{"formula": "bcc Mo Σ13 (510)[001] symmetric tilt grain boundary containing Rh", "case": "ground-state solute position, one solute per 0.76 nm² of boundary", "xc": "r²SCAN", "solute-to-nearest-Mo distance for the Rh solute [Å]": 2.53, "Bader charge of the Rh solute [e]": -1.01, "atomic volume of the Rh solute (Voronoi) [Å3]": 15.7}
{"formula": "Ta", "sg": "Im-3m, no. 229", "case": "Zn_i diffusion", "xc": "r²SCAN", "remark": "not checked against measurements; activation energies built on it missed their lab check", "migration barrier in all three dimensions [eV]": 0.25}
{"formula": "Pd_4 on O-terminated TiN(111), O filling every site of the next N layer", "case": "lowest-energy isomer identified, without surface reaction", "xc": "r2SCAN+rVV10", "remark": "this method missed its lab check; an idealized termination", "−E_form per atom of the adsorbed cluster, relative to isolated adatoms (positive = stable) [eV]": 0.73, "adatom detachment energy (one atom, final state an isolated adatom) [eV]": 1.89, "E_bind per atom, free-atom reference (positive = stable) [eV]": 2.55, "reaction energy for dissociation into adsorbed fragments of 2 and 2 atoms [eV]": 2.37}
{"formula": "H interstitial in an a-HfO2/a-SiO2 stack sandwiched between TiN(001) electrodes, with an excess of 1.7 O atoms per nm²", "case": "8.5 Å from the electrode's outer plane at interface 1 (with the amorphous HfO2) and 3.7 Å from the boundary between the oxides, in the amorphous HfO2, 8.6×10¹³ per cm²", "xc": "HSE", "remark": "one site in one model; includes a wider rearrangement of the stack; a lone defect's would differ; only one void was searched; not checked against measurements", "E_f(E_F,electrode) relative to molecular H2 [eV]": -0.26}
{"formula": "pristine amorphous Al2O3 surface", "case": "one impact of a neutral 25 eV Ar atom, perpendicular impact 0.1 Å from the topmost atom (O), trajectory 0.10 Å from O at the top and 1.49 Å from Al at −0.5 Å relative to the top, substrate T = 0 K, at the time of greatest force on the projectile", "xc": "r2SCAN+rVV10 on r2SCAN geometries", "remark": "not checked against measurements; one trajectory, not a mean; a learned potential made the glass", "potential energy with respect to the substrate at rest and the projectile at infinite separation [eV]": 9.02}
{"formula": "Cr adatom on Rh(111)", "xc": "transition-state theory on r2SCAN+rVV10 with PBEsol's prefactor", "remark": "this method missed its lab check on barriers; functionals disagree on its spin; the slab's magnetism may be an artefact", "single-path hopping rate in the most favourable direction at 25 °C [s⁻¹]": 4.7e+10, "single-path hopping rate in the most favourable direction at 100 °C [s⁻¹]": 1.1e+11}
{"formula": "amorphous oxide of In and Zn in the atomic ratio 2:1", "case": "O atom (bonded to 2 In and 2 Zn; 2.63 Å from the defect) at interstitial H (charge -1; as H on metal; nearest metals In at 2.0 Å, In at 2.1 Å, In at 2.8 Å, In at 3.0 Å and Zn at 3.0 Å)", "xc": "r²SCAN", "remark": "such values missed their lab check; a learned potential made the glass; usually not the lowest form at this charge; includes a lasting rearrangement of the glass", "¹⁷O quadrupolar coupling constant C_Q [MHz]": 2.79, "quadrupole asymmetry parameter η": 0.85}
{"formula": "GeS2 in the amorphous state", "case": "one HF molecule, most stable site in a single supercell, center 2.52 Å from the nearest unperturbed host atom, shortest guest–host distance d(H–S) = 1.92 Å", "xc": "r2SCAN+rVV10", "remark": "not checked against measurements; a learned potential made the glass", "E_sol (vs. free gas, < 0 if bound) [eV]": -0.68, "zero-point energy correction to the solution energy [eV]": 0.04}
{"formula": "gas-phase protolysis Pt(CH3)3Cp + HBr → Pt(CH3)2CpBr + CH4", "xc": "r2SCAN-D4//ωB97X-D3(BJ)", "remark": "the same calculation in ωB97M-V missed its lab check on activation energies", "enthalpy of the singlet transition state for step 2 of 2 relative to the separated reactants at 298 K [kJ/mol]": 89.3}
{"formula": "amorphous oxide with a metal composition of In:Ga:Zn = 1:1:2", "case": "Zn atom (neighbours O at 1.90, 2.01 and 2.07 Å; H at 1.68 Å; nearest metal Zn at 2.63 Å; 1.68 Å from the defect) at interstitial H (charge -1; as H on metal; nearest metals Zn at 1.7 Å, Zn at 1.8 Å, Zn at 2.8 Å, Zn at 3.0 Å and In at 3.0 Å)", "xc": "LAK on r2SCAN geometries", "remark": "such values missed their lab check; a learned potential made the glass; usually not the lowest form at this charge; the sign means little, as η is near 1", "C_Q(⁶⁷Zn) [MHz]": 24.9, "quadrupole asymmetry parameter η": 0.98}
{"formula": "VN", "sg": "P-6m2, no. 187", "case": "Sn diffusing by the vacancy mechanism, substitutional on the N site, paired with V_N", "xc": "optB86b-vdW on r2SCAN geometries", "remark": "not checked against measurements; a structure wasn't relaxed in its final electronic state", "E_b(solute–vacancy), with E_b > 0 for attraction [eV]": 0.76}
{"formula": "interstitial O in amorphous In-Ga-Zn oxide (In:Ga:Zn = 2:1:2)", "case": "charge -2, as an oxide ion, with O bonded to Ga at 1.95 Å, In at 2.13 Å, In at 2.19 Å", "xc": "r²SCAN", "remark": "a learned potential made the glass", "highest harmonic LVM wavenumber of the defect in a rigid host [1/cm]": 504, "Bader partial charge on that oxygen [e]": -1.31}
{"formula": "alpha-GeSe", "sg": "Pnma", "case": "interstitial Pd, with the pure elements as reservoirs", "xc": "HSE", "remark": "a lower state may be missing; a hybrid suits this metal reservoir poorly; not checked against measurements", "ΔH_f (E_F = E_VBM + E_g/2) [eV]": 0.17, "defect charge state q (E_F at midgap) [e]": 0.00, "defect formation energy at the valence band maximum (q = +2) [eV]": -0.49, "defect formation energy at the valence band maximum (q = +1) [eV]": -0.21, "defect formation energy at the valence band maximum (q = 0) [eV]": 0.17}
{"formula": "h-BN", "sg": "P63/mmc", "case": "N on B's site next to a vacancy of B, at the measured lattice, charge 0, spin 1/2, about Cs symmetry, nucleus: B with 3 N at 1.39 to 1.47 Å, 1.39 Å from the atom with the most spin", "xc": "HSE", "remark": "in a test radical the isotropic part was over 25% off the all-electron value", "smallest-magnitude ¹¹B A-tensor principal component [MHz]": -2.07, "intermediate-magnitude principal value of A(¹¹B) [MHz]": -11.3, "¹¹B principal hyperfine component A_zz (largest in magnitude) [MHz]": -15.2, "core contribution to A_iso(¹¹B) [MHz]": 1.77}
{"formula": "zincblende GaAs", "sg": "F-43m, no. 216", "case": "interstitial O atom, T_d configuration in charge state -2", "xc": "HSE06 at r2SCAN's lattice", "average O–Ga bond length (4 bonds of the defect O, 64-site supercell, single k-point) [Å]": 2.064}
{"formula": "RuAl(110)-supported Nb_4 cluster (bare support)", "case": "lowest-energy isomer identified, without surface reaction", "xc": "GGA-PBEsol", "remark": "the same calculation in r2SCAN+rVV10 missed its lab check", "−E_form per atom of the adsorbed cluster, relative to isolated adatoms (positive = stable) [eV]": -0.06, "adatom detachment energy (one atom, final state an isolated adatom) [eV]": 0.16, "E/atom above the bulk metal [eV]": 0.52, "reaction energy for dissociation into adsorbed fragments of 2 and 2 atoms [eV]": 0.71}
{"formula": "Ta(NMe2)5 adsorbed on hydroxylated bixbyite In2O3(111), with 3.4 bridging OH per nm²", "case": "intact molecule, surface coverage 0.56 nm^-2", "xc": "r2SCAN+rVV10", "remark": "the gap nearly closes, so it's sensitive to the cell and method; a bond of the surface opens", "shortest Ta(adsorbate)-O(surface) bond length [Å]": 2.20, "smallest H-acceptor separation among surface-donated O-H···N hydrogen bonds [Å]": 1.91, "largest change in Ta–N bond distance upon adsorption [Å]": 0.077, "largest change in C–N bond distance upon adsorption [Å]": -0.024, "largest change in C–H bond distance upon adsorption [Å]": 0.024}
{"formula": "clean anatase TiO2 (001) slab", "case": "etch step NF3(g) → 2 F (each on 1 Ti) + NF (on 1 O), with the surface's Ti-O and Ti-O parted (NF3 breaking its N-F bond), periodic surface cell, 1.28 nm² in area", "xc": "transition-state theory on HSE06-D3(BJ)//r2SCAN+rVV10", "remark": "not checked against measurements; the surface is metastable, as it has a lower form", "log10 of the reaction rate per free site (s⁻¹) from the gas at 1 Torr and 25 °C": -4.3, "log10 of the reaction rate per free site (s⁻¹) from the gas at 1 Torr and 250 °C": -2.0, "log10 of the reaction rate per free site (s⁻¹) from the gas at 1 Torr and 600 °C": -0.5, "log10 of the kinetic constant in s⁻¹ for the adsorbed molecule passing over the barrier at 25 °C": 2.7, "log10 of the kinetic constant in s⁻¹ for the adsorbed molecule passing over the barrier at 250 °C": 6.6, "log10 of the kinetic constant in s⁻¹ for the adsorbed molecule passing over the barrier at 600 °C": 8.8}
{"formula": "4H-SiC", "case": "substitutional Nb impurity at the Si site, 4H polytype, q = -1, S = 1, Si(k) site, ≈C_3v", "xc": "PBEsol on HSE06 geometries", "total net spin on carbon atoms [electrons]": 0.45, "total net spin on niobium atoms [electrons]": 1.06, "total net spin on silicon atoms [electrons]": 0.49}
{"formula": "A-La2O3", "case": "Pd_i diffusion, path: the lowest for long-range travel within one plane, charge +2", "xc": "HSE", "remark": "a rival form or path lies close; not checked against measurements", "lowest principal value of the elastic dipole difference, saddle point minus orientation-averaged ground state (positive = expansive) [eV]": -1.7, "middle principal value of the elastic dipole difference between the transition state and the orientational average of the ground state, positive for expansion [eV]": 0.3, "max. principal value of the migration dipole tensor, transition state minus orientational average of the ground state (> 0 for expansion) [eV]": 11.4}
{"formula": "hydroxylated α-cristobalite SiO2(101) (single silanols, 4.9 OH/nm²)", "case": "Sr atom (bonded to 10 C, and to 3 O of the surface) of intact adsorbed SrCp2, at a coverage of 0.61/nm²", "xc": "HSE06 ΔSCF on r2SCAN+rVV10 geometries", "remark": "its lab check passed, but had no case like this; its calibration, in a metal, may not carry over", "Sr 3d5/2 core-level binding energy (CLBE, from the surface's pre-adsorption vacuum level, aligned to one measured peak) [eV]": 138.37}
{"formula": "elementary step OH* → H* + O* on the Si-terminated Mo3Si(110) surface bearing 11.8 pre-adsorbed O per nm²", "case": "slab area 1.35 × 10⁻¹⁴ cm² per cell", "xc": "optB88-vdW//rev-vdW-DF2", "remark": "the same calculation in rev-vdW-DF2 missed its lab check on clean surfaces' barriers; the layer has a lower arrangement that the search missed; the surface itself rearranges; the layer rearranges into a higher form than its reference, and a lower one may exist", "transition-state energy relative to that on the clean surface, both referenced to the gas phase [eV]": -0.18}
{"formula": "hydroxylated monoclinic ZrO2(-111) slab carrying 4.5 bridging OH groups per square nanometer", "case": "band of the O-H stretch of OH bonded to Hf and two Zr (one mode per cell) at the reacting site before the step O-H* + O-HfCl3* → (O)2HfCl2* + HCl (earlier: HfCl4 binds at O-H and loses Cl as HCl), computational cell 1.3 nm² in area", "xc": "GGA-PBEsol", "mean internuclear distance r of the bonds taking part in the stretch [Å]": 0.978}
{"formula": "gas-phase oxidative addition Ru(chd)(CO)2 + HF → RuH(chd)F(CO)2", "case": "chd: 1,3-cyclohexadiene", "xc": "transition-state theory with Eckart tunneling on PW6B95-D3(BJ)//ωB97X-D3(BJ)", "remark": "the same calculation in ωB97M-V missed its lab check on rates; may be far slower at low pressure", "log₁₀ of the rate coefficient in cm³ molecule⁻¹ s⁻¹ at 100 °C in the high-pressure limit": -25.8, "log₁₀ of the rate coefficient in cm³ molecule⁻¹ s⁻¹ at 200 °C in the high-pressure limit": -23.2, "log₁₀ of the rate coefficient in cm³ molecule⁻¹ s⁻¹ at 300 °C in the high-pressure limit": -21.4, "log₁₀ of the rate coefficient in cm³ molecule⁻¹ s⁻¹ at 400 °C in the high-pressure limit": -20.1}